Q: What does r2SCAN+D3(BJ) give for the La<sub>2</sub>AgP<sub>2</sub>O(110) surface [C2/m] (film thickness 8.0 Å)?
A: The surface energy per unit area is 1.33 J m-2.

Task: estimate the PBEsol result for a neutral Cu-on-Lu antisite (Cu<sub>Lu</sub>) in LuCuO<sub>2</sub> [P6<sub>3</sub>/mmc] (32-atom host supercell, chemical potentials taken from the elemental phases).
Answer: ΔE<sub>f</sub> 8.47 eV